Computed values

orthorhombic Co5Zr (No. 65) by EAM (force field) → shear modulus (Hill average) 56.11 GPa, Young's modulus (Hill average) 151.7 GPa, energy relative to the F-43m structure -12.81 meV/atom, Poisson's ratio (Hill average) 0.352, longitudinal speed of sound in a polycrystal 5.381 km/s, transverse speed of sound in a polycrystal 2.570 km/s
rhombohedral Fe3VTa2 (No. 166), biaxially strained by +4.5% in the (0001) plane by DFT (PBEsol) → density of states within about 0.2 eV of the Fermi level 1.358 states/eV per atom, largest spin moment on one atom 0.000 μB, energy relative to the unstrained cell 61.05 meV/atom, mean in-plane stress, positive in tension 16.20 GPa